At the scalar-relativistic MP2 level, an isolated neutral He–Se atom pair (lowest electronic state found, relative to the separated-atom limit) (remark: not checked against measurements) shows an interatomic potential energy U(r) at r = 0.07 Å of 8232.3 eV, an interatomic potential energy U(r) at r = 0.1 Å of 4822.7 eV, an interatomic potential energy U(r) at r = 0.125 Å of 3360.3 eV, an interatomic potential energy U(r) at r = 0.15 Å of 2442.7 eV, an interatomic potential energy U(r) at r = 0.2 Å of 1394.4 eV and an interatomic potential energy U(r) at r = 0.25 Å of 860.8 eV. According to scalar-relativistic ωB97M-V, an isolated neutral Ge–Pt atom pair (lowest electronic state found, relative to the separated-atom limit) (remark: not checked against measurements; lacks spin-orbit coupling, which matters here) has an interatomic potential energy U(r) at r = 1 Å of 194.8 eV, an interatomic potential energy U(r) at r = 1.1 Å of 121.7 eV, an interatomic potential energy U(r) at r = 1.2 Å of 74.82 eV, an interatomic potential energy U(r) at r = 1.3 Å of 44.90 eV, an interatomic potential energy U(r) at r = 1.4 Å of 25.98 eV and an interatomic potential energy U(r) at r = 1.5 Å of 13.97 eV. According to scalar-relativistic Hartree-Fock, an isolated neutral Cu–Rb atom pair (lowest electronic state found, relative to the separated-atom limit) (remark: not checked against measurements) has an interatomic potential energy U(r) at r = 0.25 Å of 10888.2 eV, an interatomic potential energy U(r) at r = 0.3 Å of 7113.7 eV, an interatomic potential energy U(r) at r = 0.35 Å of 4716.3 eV, an interatomic potential energy U(r) at r = 0.4 Å of 3280.2 eV, an interatomic potential energy U(r) at r = 0.45 Å of 2361.8 eV and an interatomic potential energy U(r) at r = 0.5 Å of 1718.8 eV. At the scalar-relativistic PBE0 level, an isolated neutral O–Rb atom pair (lowest electronic state found, relative to the separated-atom limit) (remark: not checked against measurements) shows an interatomic potential energy U(r) at r = 1 Å of 43.49 eV, an interatomic potential energy U(r) at r = 1.1 Å of 25.43 eV, an interatomic potential energy U(r) at r = 1.2 Å of 14.88 eV, an interatomic potential energy U(r) at r = 1.3 Å of 8.616 eV, an interatomic potential energy U(r) at r = 1.4 Å of 4.755 eV and an interatomic potential energy U(r) at r = 1.5 Å of 2.235 eV. According to scalar-relativistic MP2, an isolated neutral Al–Cd atom pair (lowest electronic state found, relative to the separated-atom limit) (remark: not checked against measurements) has an interatomic potential energy U(r) at r = 1.8 Å of 4.313 eV, an interatomic potential energy U(r) at r = 2 Å of 1.784 eV, an interatomic potential energy U(r) at r = 2.2 Å of 0.552 eV, an interatomic potential energy U(r) at r = 2.4 Å of -0.008 eV and an interatomic potential energy U(r) at r = 2.6 Å of -0.220 eV. According to scalar-relativistic LDA, an isolated neutral Br–Bi atom pair (lowest electronic state found, relative to the separated-atom limit) (remark: not checked against measurements; lacks spin-orbit coupling, which matters here) has an interatomic potential energy U(r) at r = 1.8 Å of 6.653 eV, an interatomic potential energy U(r) at r = 2 Å of 0.360 eV, an interatomic potential energy U(r) at r = 2.2 Å of -2.392 eV and an interatomic potential energy U(r) at r = 2.4 Å of -3.390 eV. At the scalar-relativistic MP2 level, an isolated neutral Be–Kr atom pair (lowest electronic state found, relative to the separated-atom limit) (remark: not checked against measurements) shows an interatomic potential energy U(r) at r = 0.8 Å of 89.48 eV, an interatomic potential energy U(r) at r = 0.9 Å of 60.89 eV, an interatomic potential energy U(r) at r = 1 Å of 41.42 eV, an interatomic potential energy U(r) at r = 1.1 Å of 28.08 eV, an interatomic potential energy U(r) at r = 1.2 Å of 19.04 eV and an interatomic potential energy U(r) at r = 1.3 Å of 13.00 eV. According to scalar-relativistic CCSD(T), an isolated pair of neutral Ne and Cs atoms (lowest electronic state found, relative to the separate atoms) (remark: not checked against measurements; the basis may hold a barely bound electron too tightly) has an interatomic potential energy U(r) at r = 0.35 Å of 2783.9 eV. At the scalar-relativistic PBE0 level, an isolated neutral F–Au atom pair (lowest electronic state found, relative to the separated-atom limit) (remark: not checked against measurements) shows an interatomic potential energy U(r) at r = 1.2 Å of 23.73 eV, an interatomic potential energy U(r) at r = 1.3 Å of 12.33 eV, an interatomic potential energy U(r) at r = 1.4 Å of 5.456 eV, an interatomic potential energy U(r) at r = 1.5 Å of 1.415 eV, an interatomic potential energy U(r) at r = 1.6 Å of -0.876 eV and an interatomic potential energy U(r) at r = 1.8 Å of -2.681 eV. At the scalar-relativistic r²SCAN level, an isolated neutral O–Xe atom pair (lowest electronic state found, relative to the separated-atom limit) (remark: not checked against measurements) shows an interatomic potential energy U(r) at r = 0.2 Å of 7904.7 eV, an interatomic potential energy U(r) at r = 0.25 Å of 4873.1 eV, an interatomic potential energy U(r) at r = 0.3 Å of 3217.6 eV, an interatomic potential energy U(r) at r = 0.35 Å of 2243.0 eV, an interatomic potential energy U(r) at r = 0.4 Å of 1612.6 eV and an interatomic potential energy U(r) at r = 0.45 Å of 1173.8 eV. At the scalar-relativistic r²SCAN level, an isolated pair of neutral Ca and As atoms (lowest electronic state found, relative to the separate atoms) (remark: not checked against measurements) shows an interatomic potential energy U(r) at r = 0.5 Å of 1210.1 eV, an interatomic potential energy U(r) at r = 0.6 Å of 666.0 eV, an interatomic potential energy U(r) at r = 0.7 Å of 402.5 eV, an interatomic potential energy U(r) at r = 0.8 Å of 259.5 eV, an interatomic potential energy U(r) at r = 0.9 Å of 171.0 eV and an interatomic potential energy U(r) at r = 1 Å of 112.7 eV. According to scalar-relativistic PBE0, an isolated pair of neutral Na and P atoms (lowest electronic state found, relative to the separate atoms) (remark: not checked against measurements) has an interatomic potential energy U(r) at r = 0.1 Å of 12194.0 eV, an interatomic potential energy U(r) at r = 0.125 Å of 8562.0 eV, an interatomic potential energy U(r) at r = 0.15 Å of 6320.3 eV, an interatomic potential energy U(r) at r = 0.2 Å of 3739.7 eV, an interatomic potential energy U(r) at r = 0.25 Å of 2356.8 eV and an interatomic potential energy U(r) at r = 0.3 Å of 1563.5 eV. At the scalar-relativistic MP2 level, an isolated neutral F–Sb atom pair (lowest electronic state found, relative to the separated-atom limit) (remark: not checked against measurements) shows an interatomic potential energy U(r) at r = 0.5 Å of 917.1 eV, an interatomic potential energy U(r) at r = 0.6 Å of 515.2 eV, an interatomic potential energy U(r) at r = 0.7 Å of 306.8 eV, an interatomic potential energy U(r) at r = 0.8 Å of 192.3 eV, an interatomic potential energy U(r) at r = 0.9 Å of 122.7 eV and an interatomic potential energy U(r) at r = 1 Å of 74.55 eV. According to scalar-relativistic MP2, an isolated pair of neutral Fe and Sr atoms (lowest electronic state found, relative to the separate atoms) (remark: not checked against measurements) has an interatomic potential energy U(r) at r = 0.35 Å of 4455.3 eV, an interatomic potential energy U(r) at r = 0.4 Å of 3071.3 eV, an interatomic potential energy U(r) at r = 0.45 Å of 2203.7 eV, an interatomic potential energy U(r) at r = 0.5 Å of 1614.2 eV, an interatomic potential energy U(r) at r = 0.8 Å of 298.4 eV and an interatomic potential energy U(r) at r = 0.9 Å of 171.9 eV. At the scalar-relativistic PBE0 level, an isolated neutral H–Zr atom pair (lowest electronic state found, relative to the separated-atom limit) (remark: not checked against measurements) shows an interatomic potential energy U(r) at r = 0.25 Å of 529.1 eV, an interatomic potential energy U(r) at r = 0.3 Å of 365.8 eV, an interatomic potential energy U(r) at r = 0.35 Å of 265.0 eV, an interatomic potential energy U(r) at r = 0.4 Å of 196.6 eV, an interatomic potential energy U(r) at r = 0.45 Å of 147.3 eV and an interatomic potential energy U(r) at r = 0.5 Å of 111.2 eV. At the scalar-relativistic CCSD(T) level, an isolated pair of neutral H and Re atoms (lowest electronic state found, relative to the separate atoms) (remark: not checked against measurements; lacks spin-orbit coupling, which matters here) shows an interatomic potential energy U(r) at r = 1 Å of 7.525 eV, an interatomic potential energy U(r) at r = 1.1 Å of 3.453 eV, an interatomic potential energy U(r) at r = 1.2 Å of 0.907 eV, an interatomic potential energy U(r) at r = 1.3 Å of -0.637 eV and an interatomic potential energy U(r) at r = 1.4 Å of -1.506 eV. At the scalar-relativistic ωB97M-V level, an isolated neutral Na–Y atom pair (lowest electronic state found, relative to the separated-atom limit) (remark: not checked against measurements) shows an interatomic potential energy U(r) at r = 0.2 Å of 8176.0 eV, an interatomic potential energy U(r) at r = 0.25 Å of 5110.6 eV, an interatomic potential energy U(r) at r = 0.3 Å of 3337.9 eV, an interatomic potential energy U(r) at r = 0.35 Å of 2276.6 eV, an interatomic potential energy U(r) at r = 0.4 Å of 1618.5 eV and an interatomic potential energy U(r) at r = 0.45 Å of 1191.8 eV. At the scalar-relativistic MP2 level, an isolated pair of neutral Tc and Rh atoms (lowest electronic state found, relative to the separate atoms) (remark: not checked against measurements; less sure, as one determinant describes the pair poorly) shows an interatomic potential energy U(r) at r = 1 Å of 185.3 eV. According to scalar-relativistic PBE0, an isolated neutral Ti–Ba atom pair (lowest electronic state found, relative to the separated-atom limit) (remark: not checked against measurements) has an interatomic potential energy U(r) at r = 2.2 Å of 0.610 eV, an interatomic potential energy U(r) at r = 2.4 Å of -0.219 eV and an interatomic potential energy U(r) at r = 2.6 Å of -0.565 eV. At the scalar-relativistic PBE0 level, an isolated neutral P–Ag atom pair (lowest electronic state found, relative to the separated-atom limit) (remark: not checked against measurements) shows an interatomic potential energy U(r) at r = 2 Å of -0.961 eV and an interatomic potential energy U(r) at r = 2.2 Å of -1.617 eV. At the scalar-relativistic LDA level, an isolated pair of neutral Co and Lu atoms (lowest electronic state found, relative to the separate atoms) (remark: not checked against measurements) shows an interatomic potential energy U(r) at r = 1.3 Å of 18.93 eV, an interatomic potential energy U(r) at r = 1.4 Å of 8.252 eV, an interatomic potential energy U(r) at r = 1.5 Å of 2.034 eV, an interatomic potential energy U(r) at r = 1.6 Å of -1.469 eV, an interatomic potential energy U(r) at r = 1.8 Å of -4.254 eV and an interatomic potential energy U(r) at r = 2 Å of -4.596 eV. According to scalar-relativistic MP2, an isolated neutral He–Ca atom pair (lowest electronic state found, relative to the separated-atom limit) (remark: not checked against measurements) has an interatomic potential energy U(r) at r = 0.05 Å of 8188.6 eV, an interatomic potential energy U(r) at r = 0.07 Å of 5229.8 eV, an interatomic potential energy U(r) at r = 0.1 Å of 3121.4 eV, an interatomic potential energy U(r) at r = 0.125 Å of 2210.4 eV, an interatomic potential energy U(r) at r = 0.15 Å of 1649.8 eV and an interatomic potential energy U(r) at r = 0.2 Å of 1019.9 eV. According to scalar-relativistic CCSD(T), an isolated neutral Ti–Ir atom pair (lowest electronic state found, relative to the separated-atom limit) (remark: not checked against measurements) has an interatomic potential energy U(r) at r = 0.4 Å of 4341.6 eV, an interatomic potential energy U(r) at r = 0.45 Å of 3041.8 eV, an interatomic potential energy U(r) at r = 0.5 Å of 2189.6 eV, an interatomic potential energy U(r) at r = 0.6 Å of 1205.6 eV, an interatomic potential energy U(r) at r = 0.7 Å of 678.7 eV and an interatomic potential energy U(r) at r = 0.8 Å of 385.8 eV. At the scalar-relativistic LDA level, an isolated pair of neutral Fe and Y atoms (lowest electronic state found, relative to the separate atoms) (remark: not checked against measurements) shows an interatomic potential energy U(r) at r = 2 Å of -4.172 eV. At the scalar-relativistic r²SCAN level, an isolated neutral Cl–Pd atom pair (lowest electronic state found, relative to the separated-atom limit) (remark: not checked against measurements) shows an interatomic potential energy U(r) at r = 0.25 Å of 8337.4 eV, an interatomic potential energy U(r) at r = 0.3 Å of 5541.8 eV, an interatomic potential energy U(r) at r = 0.35 Å of 3836.4 eV, an interatomic potential energy U(r) at r = 0.4 Å of 2671.8 eV, an interatomic potential energy U(r) at r = 0.45 Å of 1915.3 eV and an interatomic potential energy U(r) at r = 0.5 Å of 1410.9 eV. At the scalar-relativistic LDA level, an isolated neutral Co–Mo atom pair (lowest electronic state found, relative to the separated-atom limit) (remark: not checked against measurements) shows an interatomic potential energy U(r) at r = 2 Å of -3.478 eV. According to scalar-relativistic LDA, the isolated neutral Rb–Rb diatomic system (lowest electronic state found, relative to the separated-atom limit) (remark: not checked against measurements) has an interatomic potential energy U(r) at r = 2.2 Å of 3.436 eV, an interatomic potential energy U(r) at r = 2.4 Å of 1.694 eV, an interatomic potential energy U(r) at r = 2.6 Å of 0.768 eV, an interatomic potential energy U(r) at r = 2.8 Å of 0.242 eV, an interatomic potential energy U(r) at r = 3 Å of -0.085 eV and an interatomic potential energy U(r) at r = 3.25 Å of -0.349 eV. At the scalar-relativistic LDA level, an isolated neutral Cu–Re atom pair (lowest electronic state found, relative to the separated-atom limit) (remark: not checked against measurements; lacks spin-orbit coupling, which matters here) shows an interatomic potential energy U(r) at r = 1.6 Å of 6.590 eV, an interatomic potential energy U(r) at r = 1.8 Å of 0.942 eV, an interatomic potential energy U(r) at r = 2 Å of -1.319 eV and an interatomic potential energy U(r) at r = 2.2 Å of -2.036 eV. At the scalar-relativistic LDA level, an isolated neutral K–I atom pair (lowest electronic state found, relative to the separated-atom limit) (remark: not checked against measurements) shows an interatomic potential energy U(r) at r = 0.25 Å of 10333.8 eV, an interatomic potential energy U(r) at r = 0.3 Å of 6774.5 eV, an interatomic potential energy U(r) at r = 0.35 Å of 4567.7 eV, an interatomic potential energy U(r) at r = 0.4 Å of 3209.2 eV, an interatomic potential energy U(r) at r = 0.45 Å of 2336.9 eV and an interatomic potential energy U(r) at r = 0.5 Å of 1754.8 eV. At the scalar-relativistic r²SCAN level, the isolated neutral N–N diatomic system (lowest electronic state found, relative to the separated-atom limit) (remark: not checked against measurements) shows an interatomic potential energy U(r) at r = 0.05 Å of 10182.2 eV, an interatomic potential energy U(r) at r = 0.07 Å of 6524.9 eV, an interatomic potential energy U(r) at r = 0.1 Å of 3922.3 eV, an interatomic potential energy U(r) at r = 0.125 Å of 2768.8 eV, an interatomic potential energy U(r) at r = 0.15 Å of 2035.1 eV and an interatomic potential energy U(r) at r = 0.2 Å of 1193.3 eV. At the scalar-relativistic LDA level, an isolated neutral Ni–Nb atom pair (lowest electronic state found, relative to the separated-atom limit) (remark: not checked against measurements) shows an interatomic potential energy U(r) at r = 0.25 Å of 11573.7 eV, an interatomic potential energy U(r) at r = 0.3 Å of 7445.3 eV, an interatomic potential energy U(r) at r = 0.35 Å of 4978.5 eV, an interatomic potential energy U(r) at r = 0.4 Å of 3465.9 eV, an interatomic potential energy U(r) at r = 0.45 Å of 2466.0 eV and an interatomic potential energy U(r) at r = 0.5 Å of 1799.2 eV. According to scalar-relativistic LDA, an isolated neutral N–Ti atom pair (lowest electronic state found, relative to the separated-atom limit) (remark: not checked against measurements) has an interatomic potential energy U(r) at r = 1.4 Å of -6.527 eV.